Simulation summary

DFT (PBEsol) gives tetragonal PtCo4Fe5 (P4/mmm) (+2.4% uniaxial strain parallel to [001]) a N(E) within ~0.2 eV of E_F of 0.780 states/eV per atom, a spin polarization near E_F of -57.29 %, a maximum local spin moment of 2.784 μ_B, a strain energy E_s of 2.293 meV/atom and a σ (uniaxial, tension positive) of 2.749 GPa. DFT (r2SCAN) gives trigonal Sn3Au3CuAg (P3m1) (ε_biax = +1.5% in the (10-10) plane) a N(E) within ~0.2 eV of E_F of 0.361 states/eV per atom and an average in-plane stress (σ_xx + σ_yy)/2 (tensile > 0) of 1.069 GPa. DFT (r2SCAN) gives trigonal NiPdCoFe3 (P3m1) a N(E) within ~0.2 eV of E_F of 0.637 states/eV per atom, a spin polarization near E_F of -59.19 %, a maximum local spin moment of 3.024 μ_B and an orbital moment of the most magnetic element of 0.055 μ_B. DFT (PBEsol) gives tetragonal Al2Co4WTa (P4/mmm) a N(E) within ~0.2 eV of E_F of 0.781 states/eV per atom, a maximum local spin moment of 0.935 μ_B and an orbital moment of the most magnetic element of 0.061 μ_B. DFT (r2SCAN) gives tetragonal manganese distannide (P4/mmm) (remark: not the ground state) a N(E) within ~0.2 eV of E_F of 0.504 states/eV per atom, a ⟨v_F⟩ of 7.256 10⁵ m/s, a spin polarization near E_F of -17.86 % and a maximum local spin moment of 3.859 μ_B. Measurements on MnSn2 (I4/mcm) find an ordered moment of 2.33 μB (for Mn). DFT (LDA) gives trigonal Cu2Pd3Mg (P-3m1) (ε_biax = +1.5% in the (10-10) plane) a N(E) within ~0.2 eV of E_F of 0.213 states/eV per atom, a strain energy E_s of 4.286 meV/atom and an average in-plane stress (σ_xx + σ_yy)/2 (tensile > 0) of 3.546 GPa. DFT (PBEsol) predicts that hexagonal Ag3Cu3La2Sr (P-62m) (-0.8% uniaxial strain parallel to [11-20]) has a N(E) within ~0.2 eV of E_F of 0.641 states/eV per atom, a strain energy E_s of 0.178 meV/atom and a σ (uniaxial, tension positive) of -0.360 GPa. AM05 gives orthorhombic Al4Cu2Ir (Cmmm) (at p = 3 GPa) a N(E) within ~0.2 eV of E_F of 0.244 states/eV per atom. DFT (r2SCAN) predicts that rhombohedral Zr5Si4 (R-3m) (ε_biax = +0.75% in the (0001) plane) has a N(E) within ~0.2 eV of E_F of 0.331 states/eV per atom and an average in-plane stress (σ_xx + σ_yy)/2 (tensile > 0) of 0.815 GPa. DFT (r2SCAN) gives monoclinic Ti3HfSi2Ge2 (Pm) a N(E) within ~0.2 eV of E_F of 0.280 states/eV per atom. DFT (r2SCAN) predicts that CoCuO4 (Cmmm) has a N(E) within ~0.2 eV of E_F of 0.425 states/eV per atom, a spin polarization near E_F of -55.06 % and a maximum local spin moment of 1.013 μ_B. hybrid DFT (HSE06) gives orthorhombic Pb2IrCa (Cmcm) (ε_biax = +2% in the (001) plane) a N(E) within ~0.2 eV of E_F of 0.410 states/eV per atom, a strain energy E_s of 4.586 meV/atom and an average in-plane stress (σ_xx + σ_yy)/2 (tensile > 0) of 1.612 GPa.